DFT results

[DFT-PBEsol] W₂B [No. 140], neutral tungsten monovacancy (V_W), under -2% of biaxial strain in the (001) plane, 24-atom cell: density of states within about 0.4 eV of the Fermi energy = 0.474 states/eV per atom
[DFT-PBEsol] VAu₄ [No. 87]: atomic volume = 17 Å³/atom
[PET-OMAD-S (machine-learned potential)] NbW4 [I4/mmm]: C44 = 104.6 GPa, VRH Poisson's ratio = 0.325, polycrystalline longitudinal elastic wave velocity vl = 4.821 km/s, transverse wave speed cT in a polycrystalline solid = 2.454 km/s, θD from elastic constants = 324.6 K
[DFT-r2SCAN] ThRu₂Ge₂ [No. 139]: a-axis length = 4.287 Å, c = 9.920 Å, ρ = 10.56 g/cc, mean nearest-neighbor separation = 2.611 Å, minimum interatomic distance = 2.444 Å
[SevenNet-0 (machine-learned potential)] ordered Mg₀.₅Zn₀.₅O [No. 166]: atomic volume = 10 Å³/atom
[DFT (LDA)] Sn₂GeSi₃N₈ [No. 6]: atomic volume = 12 Å³/atom
[optB88-vdW] Si₂CGe [No. 156] (remark: doubtful: it includes the strain energy of another functional's geometry): E_form = 0.4 eV atom⁻¹
[DFT-PBE] Heusler NbRu₂Al: density of states within about 0.4 eV of the Fermi energy = 0.120 states/eV per atom
[DFT-PBE] NaLiSi4N6 [Cm]: atomic volume = 10 Å³/atom
[DFT-HSE06] ordered Ge₀.₇₅Si₀.₂₅(101̄0) [No. 186], 3.4 Å film, hydrogen-capped: ionization potential = 5.3 eV
[MACE-MPA-0 (machine-learned potential)] ordered W₀.₅Mo₀.₅Si₂ [No. 65]: E_form = -0.4 eV atom⁻¹
[DFT-PBEsol] CoCu₂ [No. 225], substitutional ruthenium on the cobalt site (Ru_Co), 25% Ru: a-axis length = 5.487 Å, mean distance between the dopant and its 8 nearest neighbours = 2.438 Å, change in average atomic volume = 3.043 %
[DFT-PBE] CaAg₄Bi₂ [No. 166], neutral interstitial bismuth (Biᵢ), 28-atom cell: largest atomic shift in the host crystal = 1.996 Å
[DFT-PBEsol] NaAlSi, slab cut parallel to the (100) plane, about 8 Å thick, with Tl for the outermost Al: E_vac − EF = 3.7 eV
[PBE+SOC] SnGeC2, sheet: ionization potential = 4.6 eV
[MACE-MPA-0 (machine-learned potential)] CdBe₃SSe₃ [No. 160], substitutional iodine on the sulfur site (I_S), 1 in 4: substitution energy = 1.8 eV